First-principles data

Compound	Symmetry	System	Theory	Remark	Result
Al8SbAs7	F-43m	Mo interstitial (Mo(i)), ordered phase of the alloy	DD-RSH-CAM	a lower state may be missing; this method missed its lab check on levels	PL FWHM (300 K, hole capture, initial charge 0) 0.26 eV
hafnium zirconate (HfZrO4)	P-1	Co atom occupying a Hf lattice site (CoHf), ordered phase of the alloy	DD-RSH-CAM	this method missed its lab check on levels	photoluminescence linewidth at room temperature for recombination of a conduction-band electron with the defect in charge state -1 0.74 eV